Relaxed structures from a DFT study of atomic H adsorbed on Ir(211) precovered with 2.2 (EtCp) per nm²

They can include metastable forms and reference structures, such as a clean host or a free molecule. Learned potentials proposed many of the starting structures, and made any amorphous part.

A slab (C28H37Ir120), relaxed in rev-vdW-DF2 with the first 60 atoms held:
185
Lattice="13.643 0 0 -2.7286 13.3674 0 0 0 27.5" pbc="T T F"
Ir 6.822 0 6
Ir -0.273 1.337 6
Ir 6.276 2.674 6
Ir -0.819 4.01 6
Ir 5.73 5.347 6
Ir -1.364 6.684 6
Ir 5.184 8.02 6
Ir -1.91 9.357 6
Ir 4.639 10.694 6
Ir -2.456 12.031 6
Ir 2.183 0.446 6.788
Ir 8.732 1.782 6.788
Ir 1.637 3.119 6.788
Ir 8.186 4.456 6.788
Ir 1.091 5.792 6.788
Ir 7.64 7.129 6.788
Ir 0.546 8.466 6.788
Ir 7.094 9.803 6.788
Ir 0 11.139 6.788
Ir 6.549 12.476 6.788
Ir 11.187 0.891 7.575
Ir 4.093 2.228 7.575
Ir 10.642 3.565 7.575
Ir 3.547 4.901 7.575
Ir 10.096 6.238 7.575
Ir 3.002 7.575 7.575
Ir 9.55 8.912 7.575
Ir 2.456 10.248 7.575
Ir 9.004 11.585 7.575
Ir 1.91 12.922 7.575
Ir 0 0 8.363
Ir 6.549 1.337 8.363
Ir -0.546 2.674 8.363
Ir 6.003 4.01 8.363
Ir -1.091 5.347 8.363
Ir 5.457 6.684 8.363
Ir -1.637 8.02 8.363
Ir 4.912 9.357 8.363
Ir -2.183 10.694 8.363
Ir 4.366 12.031 8.363
Ir 9.004 0.446 9.151
Ir 1.91 1.782 9.151
Ir 8.459 3.119 9.151
Ir 1.364 4.456 9.151
Ir 7.913 5.792 9.151
Ir 0.819 7.129 9.151
Ir 7.367 8.466 9.151
Ir 0.273 9.803 9.151
Ir 6.822 11.139 9.151
Ir -0.273 12.476 9.151
Ir 4.366 0.891 9.938
Ir 10.914 2.228 9.938
Ir 3.82 3.565 9.938
Ir 10.369 4.901 9.938
Ir 3.274 6.238 9.938
Ir 9.823 7.575 9.938
Ir 2.729 8.912 9.938
Ir 9.277 10.248 9.938
Ir 2.183 11.585 9.938
Ir 8.732 12.922 9.938
Ir 13.344 1.338 10.727
Ir 6.248 2.673 10.713
Ir 12.802 4.003 10.717
Ir 5.702 5.342 10.722
Ir 12.252 6.673 10.724
Ir 5.161 8.023 10.724
Ir 11.704 9.358 10.712
Ir 4.619 10.686 10.714
Ir 11.159 12.024 10.722
Ir 4.067 13.358 10.726
Ir 8.166 4.454 11.448
Ir -0.021 11.139 11.446
Ir 2.164 0.448 11.452
Ir 8.706 1.77 11.458
Ir 1.609 3.125 11.484
Ir 1.073 5.777 11.484
Ir 7.622 7.131 11.45
Ir 0.513 8.453 11.459
Ir 7.07 9.81 11.483
Ir 6.529 12.461 11.488
Ir 11.21 0.877 12.288
Ir 4.098 2.224 12.316
Ir 10.644 3.586 12.294
Ir 3.546 4.894 12.276
Ir 10.102 6.238 12.302
Ir 3.014 7.565 12.271
Ir 9.557 8.903 12.314
Ir 2.453 10.262 12.279
Ir 9.002 11.583 12.281
Ir 1.917 12.926 12.298
Ir 6.542 1.353 13.098
Ir 13.095 2.673 13.134
Ir 6.01 4.006 13.132
Ir -1.082 5.339 13.101
Ir 5.458 6.68 13.127
Ir 11.998 8.037 13.096
Ir 4.914 9.358 13.143
Ir -2.176 10.69 13.132
Ir 4.368 12.02 13.101
Ir -2.721 13.365 13.128
Ir 7.853 5.774 13.747
Ir -0.328 12.456 13.747
Ir 8.962 0.462 13.779
Ir 1.884 1.753 13.762
Ir 8.435 3.115 13.771
Ir 0.777 7.15 13.775
Ir 7.337 8.434 13.758
Ir 0.25 9.798 13.77
Ir 1.307 4.466 13.948
Ir 6.761 11.146 13.946
Ir 10.797 2.215 14.528
Ir 3.754 3.543 14.543
Ir 3.205 6.273 14.535
Ir 2.635 8.908 14.489
Ir 9.207 10.219 14.539
Ir 8.667 12.94 14.54
Ir 4.278 0.858 14.602
Ir 10.318 4.874 14.579
Ir 9.731 7.541 14.604
Ir 2.129 11.541 14.589
H 7.856 0.222 15.835
H -0.339 6.946 15.836
H 11.216 2.302 16.084
C 1.612 4.57 16.139
C 7.067 11.234 16.142
C 2.696 3.567 16.397
C 2.279 5.893 16.415
C 8.141 10.218 16.392
C 7.748 12.547 16.42
C 3.627 0.019 16.533
H 7.134 2.513 16.497
C 9.524 5.264 16.54
C 9.076 6.686 16.535
H 4.061 8.551 16.526
H -1.081 9.234 16.477
C 1.323 11.957 16.542
C 3.952 4.254 16.596
H 0.622 4.38 16.577
C 10.97 5.284 16.634
C 3.696 5.711 16.628
C 9.402 10.891 16.602
H 6.076 11.051 16.578
C 2.77 11.948 16.646
C 9.164 12.347 16.628
C 4.812 0.826 16.709
C 11.401 6.662 16.702
C 10.245 7.514 16.715
C 3.224 13.321 16.706
H 9.948 0.049 16.807
H 2.624 0.324 16.831
C 7.356 0.382 16.839
H 2.465 2.574 16.783
H 5.626 6.585 16.82
H 1.731 6.752 16.798
H 8.066 6.975 16.827
C -0.844 7.107 16.837
H 7.899 9.221 16.76
H 8.89 4.458 16.908
H 0.67 11.166 16.912
H -2.514 13.114 16.921
H 11.596 4.454 16.963
H 3.377 11.115 17.002
H 12.579 0.948 17.118
H 4.842 1.836 17.11
H 4.834 3.841 17.091
H 10.255 8.52 17.125
H 10.284 10.466 17.088
C -0.648 8.563 17.239
C 7.569 1.834 17.25
H 8.644 2.059 17.305
H 0.425 8.799 17.305
C 10.117 13.271 17.337
C 4.657 6.624 17.351
H -0.318 6.419 17.522
C 4.217 8.074 17.517
H 5.15 13.051 17.516
H 3.277 8.154 18.086
H 4.986 8.655 18.05
H 7.116 2.05 18.231
H -1.11 8.783 18.216
H 4.839 6.184 18.353
C 10.126 13.031 18.855
H 10.42 11.999 19.1
H 9.128 13.206 19.284
H 13.563 0.343 19.352

A slab (C28H37Ir120), relaxed in rev-vdW-DF2 with the first 60 atoms held:
185
Lattice="13.643 0 0 -2.7286 13.3674 0 0 0 27.5" pbc="T T F"
Ir 6.822 0 6
Ir -0.273 1.337 6
Ir 6.276 2.674 6
Ir -0.819 4.01 6
Ir 5.73 5.347 6
Ir -1.364 6.684 6
Ir 5.184 8.02 6
Ir -1.91 9.357 6
Ir 4.639 10.694 6
Ir -2.456 12.031 6
Ir 2.183 0.446 6.788
Ir 8.732 1.782 6.788
Ir 1.637 3.119 6.788
Ir 8.186 4.456 6.788
Ir 1.091 5.792 6.788
Ir 7.64 7.129 6.788
Ir 0.546 8.466 6.788
Ir 7.094 9.803 6.788
Ir 0 11.139 6.788
Ir 6.549 12.476 6.788
Ir 11.187 0.891 7.575
Ir 4.093 2.228 7.575
Ir 10.642 3.565 7.575
Ir 3.547 4.901 7.575
Ir 10.096 6.238 7.575
Ir 3.002 7.575 7.575
Ir 9.55 8.912 7.575
Ir 2.456 10.248 7.575
Ir 9.004 11.585 7.575
Ir 1.91 12.922 7.575
Ir 0 0 8.363
Ir 6.549 1.337 8.363
Ir -0.546 2.674 8.363
Ir 6.003 4.01 8.363
Ir -1.091 5.347 8.363
Ir 5.457 6.684 8.363
Ir -1.637 8.02 8.363
Ir 4.912 9.357 8.363
Ir -2.183 10.694 8.363
Ir 4.366 12.031 8.363
Ir 9.004 0.446 9.151
Ir 1.91 1.782 9.151
Ir 8.459 3.119 9.151
Ir 1.364 4.456 9.151
Ir 7.913 5.792 9.151
Ir 0.819 7.129 9.151
Ir 7.367 8.466 9.151
Ir 0.273 9.803 9.151
Ir 6.822 11.139 9.151
Ir -0.273 12.476 9.151
Ir 4.366 0.891 9.938
Ir 10.914 2.228 9.938
Ir 3.82 3.565 9.938
Ir 10.369 4.901 9.938
Ir 3.274 6.238 9.938
Ir 9.823 7.575 9.938
Ir 2.729 8.912 9.938
Ir 9.277 10.248 9.938
Ir 2.183 11.585 9.938
Ir 8.732 12.922 9.938
Ir 13.346 1.341 10.724
Ir 6.247 2.674 10.712
Ir 12.804 4.003 10.715
Ir 5.703 5.339 10.721
Ir 12.252 6.672 10.726
Ir 5.159 8.02 10.723
Ir 11.704 9.357 10.713
Ir 4.617 10.686 10.714
Ir 11.16 12.025 10.721
Ir 4.066 13.357 10.724
Ir 2.162 0.447 11.449
Ir 8.164 4.454 11.446
Ir -0.021 11.137 11.444
Ir 8.7 1.769 11.459
Ir 1.612 3.126 11.483
Ir 1.074 5.777 11.49
Ir 7.62 7.131 11.451
Ir 0.518 8.451 11.461
Ir 7.067 9.808 11.482
Ir 6.528 12.46 11.484
Ir 11.201 0.88 12.271
Ir 4.099 2.219 12.317
Ir 10.638 3.578 12.278
Ir 3.549 4.898 12.287
Ir 10.102 6.242 12.298
Ir 3.017 7.553 12.281
Ir 9.556 8.905 12.315
Ir 2.455 10.262 12.276
Ir 9.003 11.577 12.275
Ir 1.915 12.924 12.297
Ir 6.54 1.352 13.097
Ir -0.544 2.675 13.142
Ir 6.009 4.006 13.133
Ir -1.088 5.337 13.103
Ir 5.471 6.679 13.116
Ir -1.641 8.035 13.098
Ir 4.92 9.363 13.127
Ir -2.183 10.692 13.128
Ir 4.368 12.021 13.099
Ir -2.729 13.363 13.125
Ir 7.861 5.77 13.747
Ir -0.332 12.452 13.745
Ir 8.962 0.466 13.776
Ir 1.88 1.745 13.756
Ir 8.435 3.113 13.77
Ir 0.777 7.149 13.782
Ir 7.341 8.437 13.761
Ir 0.241 9.798 13.767
Ir 1.304 4.464 13.938
Ir 6.766 11.149 13.946
Ir 10.82 2.223 14.489
Ir 3.742 3.528 14.54
Ir 2.631 8.924 14.502
Ir 9.212 10.225 14.542
Ir 8.663 12.956 14.535
Ir 4.274 0.845 14.604
Ir 10.315 4.855 14.589
Ir 3.23 6.261 14.596
Ir 9.736 7.54 14.602
Ir 2.129 11.539 14.576
H 3.646 7.832 15.402
H 7.848 0.221 15.831
H -0.333 6.893 15.836
C 1.568 4.49 16.13
C 7.073 11.252 16.139
C 2.631 3.459 16.369
C 2.259 5.786 16.443
C 8.157 10.249 16.396
C 7.74 12.575 16.415
H 12.246 1.866 16.53
H 7.108 2.505 16.488
C 9.502 5.27 16.539
C 9.082 6.7 16.531
H -1.037 9.184 16.506
C 1.331 11.92 16.534
C 0.895 13.344 16.531
C 3.895 4.111 16.623
H 0.573 4.309 16.558
C 10.949 5.257 16.648
C 9.413 10.936 16.595
H 6.084 11.062 16.577
C 2.779 11.925 16.633
C 9.157 12.393 16.627
C 4.8 0.794 16.713
H 2.375 2.451 16.698
C 3.666 5.563 16.686
C 11.406 6.629 16.709
C 10.268 7.505 16.709
C 3.22 13.301 16.702
H 9.921 0.066 16.799
H 2.617 0.27 16.831
C 7.348 0.376 16.835
H 8.078 7.008 16.827
C -0.831 7.05 16.842
H 7.926 9.256 16.783
H -2.557 13.269 16.815
H 8.847 4.48 16.906
H 1.733 6.647 16.851
H 0.688 11.12 16.9
H 11.553 4.423 17.006
H 5.602 6.402 17.022
H 3.397 11.09 16.968
H 4.817 1.795 17.131
H 4.761 3.668 17.118
H 10.3 8.514 17.109
H 10.296 10.523 17.089
C 7.544 1.831 17.245
H 8.618 2.067 17.308
C -0.612 8.499 17.259
H 0.465 8.718 17.323
C 10.119 13.305 17.349
H 4.267 7.5 17.38
C 12.407 1.388 17.519
H -0.313 6.347 17.517
C 4.595 6.452 17.472
H 5.148 13.051 17.514
H 13.177 1.969 18.05
H 11.469 1.465 18.092
H 7.086 2.044 18.224
H -1.068 8.716 18.239
H 10.306 12.864 18.349
C 4.658 6.055 18.954
H 5.038 5.031 19.084
H 3.662 6.106 19.418
H 5.326 6.733 19.507
